First-principles data

Q: What does r2SCAN give for cubic CaLaAg4 (#216)?
A: The position of the reflectivity dip is 420 nm and the R_min at the reflectivity dip is 35 %.

Task: estimate the r2SCAN result for CaLaAuSi3 (Fmmm).
Answer: position of the reflectivity dip 630 nm and R_min at the reflectivity dip 41 %

Task: estimate the r2SCAN result for hexagonal La2Pd2GeBi (#187).
Answer: position of the reflectivity dip 560 nm and R_min at the reflectivity dip 33 %

Task: estimate the r2SCAN+rVV10 result for trigonal LaY2Bi3 (#164).
Answer: position of the reflectivity dip 530 nm and R_min at the reflectivity dip 40 %

Task: estimate the r2SCAN result for monoclinic Sr3AlSi3 (#12).
Answer: position of the reflectivity dip 720 nm and R_min at the reflectivity dip 39 %

Q: What does r2SCAN give for orthorhombic Sr2ZnAl (#38)?
A: The position of the reflectivity dip is 530 nm and the R_min at the reflectivity dip is 39 %.

Q: What does r2SCAN give for CaZr4Ru5 (P4/mmm)?
A: The position of the reflectivity dip is 550 nm and the R_min at the reflectivity dip is 43 %.

Task: estimate the r2SCAN+rVV10 result for GeTe3 (Pmm2).
Answer: position of the reflectivity dip 630 nm and R_min at the reflectivity dip 62 %

Q: What does r2SCAN give for tetragonal Ca5AgZn4 (#123)?
A: The position of the reflectivity dip is 600 nm and the R_min at the reflectivity dip is 47 %.

Task: estimate the r2SCAN result for Mg2MnNi2 (Immm).
Answer: position of the reflectivity dip 460 nm and R_min at the reflectivity dip 50 %

Task: estimate the r2SCAN result for orthorhombic La4Pd3Cu (#25).
Answer: position of the reflectivity dip 450 nm and R_min at the reflectivity dip 40 %

Q: What does r2SCAN give for tetragonal SrTaRuAs2 (#119)?
A: The position of the reflectivity dip is 620 nm and the R_min at the reflectivity dip is 36 %.

Q: What does r2SCAN give for V6CrNi (Cmmm)?
A: The position of the reflectivity dip is 460 nm and the R_min at the reflectivity dip is 54 %.

Task: estimate the r2SCAN result for trigonal CaYCu2Ge2 (#164).
Answer: position of the reflectivity dip 410 nm and R_min at the reflectivity dip 23 %

Q: What does r2SCAN+rVV10 give for Sr4TlSb3O (I4/mcm)?
A: The position of the reflectivity dip is 510 nm and the R_min at the reflectivity dip is 33 %.

Task: estimate the r2SCAN result for orthorhombic Hf5Ru6Sn (#71).
Answer: position of the reflectivity dip 460 nm and R_min at the reflectivity dip 46 %

Q: What does r2SCAN give for monoclinic Sr3Pa2ZrN6 (#12)?
A: The position of the reflectivity dip is 670 nm and the R_min at the reflectivity dip is 15 %.

Task: estimate the r2SCAN result for cubic NiAsS (#198).
Answer: position of the reflectivity dip 580 nm and R_min at the reflectivity dip 42 %

Q: What does r2SCAN give for trigonal Li7Pb2 (#164)?
A: The position of the reflectivity dip is 520 nm and the R_min at the reflectivity dip is 33 %.

Q: What does r2SCAN give for tetragonal ScMgNb (#129)?
A: The position of the reflectivity dip is 720 nm and the R_min at the reflectivity dip is 60 %.

Task: estimate the r2SCAN+rVV10 result for hexagonal PtTe2 (#186).
Answer: position of the reflectivity dip 560 nm and R_min at the reflectivity dip 51 %

Task: estimate the r2SCAN result for tetragonal TaIr3Ga2 (#123).
Answer: position of the reflectivity dip 400 nm and R_min at the reflectivity dip 42 %

Q: What does r2SCAN give for Y5MgSe6 (C2/m)?
A: The position of the reflectivity dip is 410 nm and the R_min at the reflectivity dip is 6 %.

Task: estimate the r2SCAN result for cubic HfIrPdZn (#216).
Answer: position of the reflectivity dip 480 nm and R_min at the reflectivity dip 35 %